When aqueous [Ni(C2H2O2S)(H2O)4] (octahedral, triplet, ligand bound by 1 carboxyl O and 1 thiol S; ligand, in any protonation state: thioglycolate) is calculated with B3LYP-D4/C-PCM with no outer waters, the bond length from Ni to the ligand's carboxyl O is 2.026 Å, the bond length from Ni to the ligand's thiol S is 2.356 Å, the shortest bond length from Ni to water is 2.138 Å and the longest bond length from Ni to water is 2.155 Å.
We ran B3LYP-D4/C-PCM with no outer waters on [Ni(C$_{2}$H$_{4}$NO$_{2}$)(H$_{2}$O)$_{4}$]⁺(aq) (octahedral, triplet, ligand bound by 1 amine N and 1 carboxyl O; ligand, in any protonation state: glycinate) and found that its bond length from Ni to the ligand's carboxyl O is 2.033 Å, its bond length from Ni to the ligand's amine N is 2.069 Å, its shortest bond length from Ni to water is 2.110 Å and its longest bond length from Ni to water is 2.123 Å.
We ran B3LYP-D4/C-PCM with no outer waters on [Ni(C$_{8}$H$_{4}$O$_{4}$)(H$_{2}$O)$_{5}$] in aqueous solution (octahedral, triplet, ligand bound by 1 carboxyl O; ligand, in any protonation state: phthalate) and found that its bond length from Ni to the ligand's carboxyl O is 2.016 Å, its shortest bond length from Ni to water is 2.087 Å and its longest bond length from Ni to water is 2.109 Å.
When aqueous [Ni(C2H4NO2)2(H2O)2] (octahedral, triplet, ligand bound by 2 amine N and 2 carboxyl O; ligand, in any protonation state: glycinate) is calculated with B3LYP-D4/C-PCM with no outer waters, the bond length from Ni to the ligand's carboxyl O is 2.068 Å, the bond length from Ni to the ligand's amine N is 2.085 Å and the bond length from Ni to water is 2.158 Å.